Computed values

When a neutral Mg-site vacancy (site 1 of 2) in Mg3Hf2TaN6 [C2/m] (relative to the pure elements, supercell of 36 atoms) is calculated with r²SCAN+rVV10 (remark: doubtful: it includes the strain energy of another functional's geometry), the defect formation energy is 1.80 eV. When a neutral Hg-on-Cd antisite (site 2 of 2) in Cd2HgZn3S6 [Pm] (relative to the pure elements, supercell of 24 atoms) is calculated with BEEF-vdW (remark: doubtful: it includes the strain energy of another functional's geometry), the defect formation energy is 1.32 eV. When a neutral Ir-on-Ge antisite in CuIrGeS4 [Imma] (28-atom cell, from the pure elements) is calculated with DFT-PBEsol, the defect formation energy is 0.37 eV. We ran SevenNet-0+D3(BJ) (machine-learned potential) on a neutral Ga self-interstitial in In4Ga4S3Se5 [P3m1] (relative to the pure elements, supercell of 48 atoms) and found that its defect formation energy is 0.65 eV. We ran PET-MAD-S 1.6 (machine-learned potential) on a neutral Au-on-Pd antisite in PdAuIn4 [P4/mmm] (relative to the pure elements, supercell of 24 atoms) and found that its defect formation energy is 0.58 eV. When neutral He at an interstitial site in Sc4ZrO [P-1] (relative to the pure elements, supercell of 36 atoms) is calculated with DFT-HSE06 (remark: doubtful: it includes the strain energy of another functional's geometry), the defect formation energy is 2.09 eV. When a neutral Zn-site vacancy in Ba3Mg4Zn4 [I-42m] (relative to the pure elements, supercell of 33 atoms) is calculated with rev-vdW-DF2 (remark: doubtful: it includes the strain energy of another functional's geometry), the defect formation energy is 0.44 eV. We ran DFT-r2SCAN on a neutral Te-on-W antisite in W2TiMoTe8 [P1] (relative to the pure elements, supercell of 24 atoms) (remark: doubtful: it includes the strain energy of another functional's geometry) and found that its defect formation energy is 2.73 eV. When a neutral Ge-on-Se antisite (site 1 of 3) in Ge6SSe3Te2 [P1] (relative to the pure elements, supercell of 36 atoms) is calculated with MACE-MPA-0 (machine-learned potential), the defect formation energy is 1.14 eV. When a neutral Mg-site vacancy (next to 3 Ir, 7 Mg and 4 Pd) in Mg6IrPd2 [P-3m1] (relative to the pure elements, supercell of 36 atoms) is calculated with DFT-PBEsol (remark: doubtful), the defect formation energy is 0.05 eV. When a neutral H interstitial in PbBPO5 [P3121] (24-atom cell, from the pure elements) is calculated with DFT-r2SCAN, the defect formation energy is 2.94 eV. We ran DFT-r2SCAN on a neutral Ga-site vacancy (site 3 of 4) in ordered In0.125Ga0.875P [Amm2] (relative to the pure elements, supercell of 32 atoms) and found that its defect formation energy is 4.67 eV. We ran PET-OMAD-S (machine-learned potential) on a neutral Mg-site vacancy in MgZr2Pt2 [P4/mbm] (relative to the pure elements, supercell of 30 atoms) and found that its defect formation energy is 2.13 eV. When neutral H at an interstitial site in InCdGaF6 [P312] (relative to the pure elements, supercell of 27 atoms) is calculated with DFT-r2SCAN, the defect formation energy is 2.31 eV. We ran DFT-PBEsol on a neutral P-site vacancy (site 1 of 2) in ordered AlP0.4Sb0.6 [R3m] (relative to the pure elements, supercell of 70 atoms) (remark: doubtful) and found that its defect formation energy is 3.21 eV. We ran DFT-HSE06 on a neutral Zn-site vacancy (site 1 of 2) in CdHg4Zn3Te8 [Cmm2] (relative to the pure elements, supercell of 32 atoms) (remark: doubtful: it includes the strain energy of another functional's geometry) and found that its defect formation energy is 2.88 eV. When a neutral Ta vacancy (site 1 of 2) in Ta3WTi2C6 [P-1] (24-atom cell, from the pure elements) is calculated with N12 (remark: doubtful: it includes the strain energy of another functional's geometry), the defect formation energy is 6.16 eV. When a neutral F self-interstitial in Sc2InF7 [Cmmm] (relative to the pure elements, supercell of 30 atoms) is calculated with SevenNet-0 (machine-learned potential), the defect formation energy is -2.50 eV. When a neutral Al-on-B antisite in Ga2Al3BN6 [R3] (relative to the pure elements, supercell of 48 atoms) is calculated with MACE-MPA-0+D3(BJ) (machine-learned potential), the defect formation energy is -1.52 eV. We ran TM on a neutral Ag vacancy (site 1 of 4) in Ag2Al [Cm] (36-atom cell, Al-rich) (remark: doubtful: it includes the strain energy of another functional's geometry) and found that its defect formation energy is 1.16 eV. When a neutral Te-site vacancy in Sc5Ga2Te [Fmmm] (relative to the pure elements, supercell of 32 atoms) is calculated with DFT (LDA) (remark: doubtful: it includes the strain energy of another functional's geometry), the defect formation energy is 4.45 eV. We ran optB88-vdW on a neutral N vacancy (site 1 of 2) in TaWN [P31m] (27-atom cell, from the pure elements) (remark: doubtful: it includes the strain energy of another functional's geometry) and found that its defect formation energy is 1.93 eV. We ran DFT-PBEsol on a neutral Pu-on-Pt antisite in PuPt2 [Fd-3m] (24-atom cell, Pt-rich) and found that its defect formation energy is 4.40 eV. We ran DFT-PBEsol on a neutral Al-on-Ag antisite (site 1 of 3) in Au2Ag5Al [Pbam] (32-atom cell, from the pure elements) and found that its defect formation energy is -0.31 eV. When a neutral Cu-on-Zn antisite (site 3 of 3) in MgLa2Cu3Zn4 [P-4m2] (relative to the pure elements, supercell of 30 atoms) is calculated with DFT-r2SCAN, the defect formation energy is 0.27 eV. We ran DFT-PBEsol on a neutral Au interstitial in FrAuSe [Cmcm] (24-atom cell, from the pure elements) and found that its defect formation energy is 1.55 eV. We ran DFT-HSE06 on a neutral Al vacancy (site 1 of 3) in CoPtNi3Al3 [P4mm] (32-atom cell, from the pure elements) (remark: doubtful: it includes the strain energy of another functional's geometry) and found that its defect formation energy is 2.81 eV. We ran r²SCAN+D3(BJ) on a neutral La vacancy in LaGaSe2 [Pmn21] (32-atom cell, from the pure elements) and found that its defect formation energy is 6.57 eV. When a neutral O-site vacancy (next to 2 Ca and 3 In) in CaIn2O4 [Cmcm] (relative to the pure elements, supercell of 28 atoms) is calculated with MACE-MPA-0 (machine-learned potential), the defect formation energy is 4.82 eV. We ran DFT-r2SCAN on a neutral Ti-site vacancy in TiMoAl6 [P4/mmm] (relative to the pure elements, supercell of 32 atoms) and found that its defect formation energy is 3.07 eV. When a neutral Al-on-Ti antisite in Hf4Ti2Al3C3 [C2/c] (relative to the pure elements, supercell of 24 atoms) is calculated with DFT-HSE06 (remark: doubtful: it includes the strain energy of another functional's geometry), the defect formation energy is 2.34 eV. We ran SCAN+rVV10 on a neutral Ge-site vacancy (next to 8 Ti and 2 W) in Ti4WGe3 [C2/c] (relative to the pure elements, supercell of 32 atoms) (remark: doubtful: it includes the strain energy of another functional's geometry) and found that its defect formation energy is 4.11 eV.